Calculated properties

Formula, Space group, Case, Functional, Result, experimental value
gamma2-Mn5Al8, R3m, "Hg substituting for Al (next to 8 Al and 3 Mn), 1 in 16", HSE, DOS near E_F (about ±0.4 eV) 0.392 states/eV per atom; spin polarisation of the electronic states near the Fermi level -22.32 %; net μ_spin per cell 36.87 μ_B; maximum local spin moment 4.047 μ_B, -
TiTa2W8, C2/m, -, GGA-PBEsol, DOS near E_F (about ±0.4 eV) 0.533 states/eV per atom; modulus of rigidity (Hill average) 113.1 GPa; Young's modulus (Voigt–Reuss–Hill average) 298.8 GPa; Voigt-Reuss-Hill Poisson ratio ν_VRH 0.321; aggregate compressional wave velocity V_P 4.905 km/s; transverse acoustic velocity v_T in polycrystalline form 2.518 km/s, -
RuCrMo2N4, #164, "carbon-for-nitrogen substitution (C_N) (next to 3 Mo and 3 Ru), 1/16 substitution", r²SCAN, DOS near E_F (about ±0.4 eV) 0.530 states/eV per atom; spin polarisation of the electronic states near the Fermi level -13.51 %; net μ_spin per cell 7.712 μ_B; maximum local spin moment 2.371 μ_B, -
PbTa2K3O9, #164, "barium-for-potassium substitution (Ba_K) (site 1 of 2), 1/6 substitution", LDA, DOS near E_F (about ±0.4 eV) 0.366 states/eV per atom, -
InAg5Ca, #119, -, GAM, DOS near E_F (about ±0.4 eV) 0.386 states/eV per atom, -
Ru2Y4Mg3, #10, "neutral magnesium on the ruthenium site (Mg_Ru), 36 atoms per supercell", r²SCAN, DOS near E_F (about ±0.4 eV) 0.772 states/eV per atom, -
Zn2Pd3Nb, #123, "titanium-for-niobium substitution (Ti_Nb), 1/4 substitution", HISS, DOS near E_F (about ±0.4 eV) 0.310 states/eV per atom, -
InAu5Pd6, #71, -, r²SCAN, DOS near E_F (about ±0.4 eV) 0.410 states/eV per atom, -
CoCu4Al2, R-3m, -, GGA-PBEsol, DOS near E_F (about ±0.4 eV) 0.501 states/eV per atom; spin polarisation of the electronic states near the Fermi level -9.71 %; maximum local spin moment 0.542 μ_B, -
MoHfN, #156, -, LDA, DOS near E_F (about ±0.4 eV) 0.362 states/eV per atom, -
PtRhRu3, #156, "palladium-for-rhodium substitution (Pd_Rh) (next to 6 Rh and 6 Ru), x_Pd = 25%", r²SCAN, DOS near E_F (about ±0.4 eV) 1.049 states/eV per atom, -
Co3RhLa2As4, #21, "gallium-for-arsenic substitution (Ga_As) (site 1 of 3), 1/12 substitution", GGA-PBEsol, DOS near E_F (about ±0.4 eV) 0.658 states/eV per atom; spin polarisation of the electronic states near the Fermi level 4.97 %; net μ_spin per cell 2.427 μ_B; maximum local spin moment 0.724 μ_B, -
NbTa5Hf2C6, #8, near pair, r2SCAN+SOC, DOS near E_F (about ±0.4 eV) 0.379 states/eV per atom, -
D019 Ti3In, P63/mmc, "V substituting for Ti, 1 in 18", GGA-PBEsol, DOS near E_F (about ±0.4 eV) 1.210 states/eV per atom, -
Sn2Rh2Sr, #67, "bismuth-for-tin substitution (Bi_Sn) (5-fold site), 1/12 substitution", HSE, DOS near E_F (about ±0.4 eV) 0.468 states/eV per atom, -
θ-Al2Cu, I4/mcm, "Sb substituting for Al, 3.12% Sb", HSE, DOS near E_F (about ±0.4 eV) 0.260 states/eV per atom, -
A15 PtCr3, -, "tin-for-platinum substitution (Sn_Pt), x_Sn = 12.5%", GGA-PBEsol, DOS near E_F (about ±0.4 eV) 1.257 states/eV per atom, -
ordered Hf0.75Ti0.25Al2, #160, "niobium-for-hafnium substitution (Nb_Hf) (next to 12 Al, 1 Hf and 3 Ti), 1/12 substitution", r²SCAN, DOS near E_F (about ±0.4 eV) 0.397 states/eV per atom, -
CuGdGe, #194, "silicon-for-germanium substitution (Si_Ge), 1/8 substitution", GGA-PBEsol, DOS near E_F (about ±0.4 eV) 0.448 states/eV per atom; spin polarisation of the electronic states near the Fermi level 4.23 %; net μ_spin per cell 56.35 μ_B; maximum local spin moment 7.002 μ_B, -
Ga5Mn2, #127, "nickel-for-manganese substitution (Ni_Mn), 1/12 substitution", r²SCAN, DOS near E_F (about ±0.4 eV) 0.401 states/eV per atom; spin polarisation of the electronic states near the Fermi level 2.40 %; net μ_spin per cell 28.56 μ_B; maximum local spin moment 3.119 μ_B, -
La9Al3N2, P-3m1, "Cd substituting for Al (site 2 of 2), 1 in 6", GGA-PBEsol, DOS near E_F (about ±0.4 eV) 0.928 states/eV per atom, -
filled skutterudite Ru4BaSb12, -, "osmium-for-ruthenium substitution (Os_Ru), 1/8 substitution", r²SCAN, DOS near E_F (about ±0.4 eV) 0.649 states/eV per atom, -
C11b MoGe2, -, "niobium-for-germanium substitution (Nb_Ge), 1/18 substitution", r²SCAN, DOS near E_F (about ±0.4 eV) 0.275 states/eV per atom, -
xifengite (Fe5Si3), -, -, r2SCAN+rVV10, DOS near E_F (about ±0.4 eV) 0.699 states/eV per atom; spin polarisation of the electronic states near the Fermi level -61.33 %; maximum local spin moment 2.319 μ_B, "ordered moment 1.55 μB (Mn5Si3 type, for Fe, other of two inequivalent Fe sites)"
Al3InB4As8, #8, "neutral aluminum on the arsenic site (Al_As) (site 1 of 8), 48 atoms per supercell", GGA-PBEsol, DOS near E_F (about ±0.4 eV) 0.106 states/eV per atom, -
In4La3Ge, #140, "neutral indium on the lanthanum site (In_La) (10-fold site), 32 atoms per supercell", optPBE-vdW, DOS near E_F (about ±0.4 eV) 0.652 states/eV per atom, -
NiPd4, #166, -, GGA-PBEsol, DOS near E_F (about ±0.4 eV) 1.522 states/eV per atom; spin polarisation of the electronic states near the Fermi level -32.92 %; maximum local spin moment 0.920 μ_B, -
GaCo4Fe3, #123, "neutral gallium on the cobalt site (Ga_Co), 32 atoms per supercell", r2SCAN+rVV10, DOS near E_F (about ±0.4 eV) 0.284 states/eV per atom; spin polarisation of the electronic states near the Fermi level 3.63 %; net μ_spin per cell 59.46 μ_B; maximum local spin moment 3.099 μ_B, -
PdPt2Y, #123, "neutral native palladium interstitial (Pd_i), 32 atoms per supercell", v2-sregTM, DOS near E_F (about ±0.4 eV) 0.540 states/eV per atom, -
VHf2Te6, #2, "chromium-for-vanadium substitution (Cr_V), 1/4 substitution", r2SCAN+rVV10, DOS near E_F (about ±0.4 eV) 0.368 states/eV per atom; spin polarisation of the electronic states near the Fermi level 42.35 %; net μ_spin per cell 7.771 μ_B; maximum local spin moment 3.244 μ_B, -
Zn9Ag2Ca, #12, -, vdW-DF3-opt2, DOS near E_F (about ±0.4 eV) 0.228 states/eV per atom, -
Sn2In2Sr3, #71, "aluminum-for-tin substitution (Al_Sn), 1/10 substitution", HSE, DOS near E_F (about ±0.4 eV) 0.273 states/eV per atom, -